We ran r2SCAN+rVV10 on MoOF4 adsorbed on a full inhibitor layer of acetylacetone (enol) (bound by Hacac → C5H7O2* + ½ H2; 3.3 per nm²), less one molecule per cell, on bare Mo(110) (1.54 nm² cell) and found that its d_min(O_molecule–Mo_surface) is 2.09 Å, its d_min(F_molecule–Mo_surface) is 2.02 Å, its height of the precursor's Mo relative to the undisturbed layer's topmost non-H atom is -0.6 Å and its net molecular charge in the adsorbed state (Bader partitioning) is -1.62 e.